Computed values

HfB$_{2}$ (10$\bar{1}$1) on top of ZnSe (110) by r2SCAN+rVV10 (remark: this method failed a lab check: work of separation) -> W$_{sep}$ 1.44 J/m^2
YN (100) on top of HoN (100) by r2SCAN+rVV10 -> W$_{sep}$ 2.74 J/m^2, shortest distance across the interface 2.44 Å, interface dipole potential step ΔV -0.0950 eV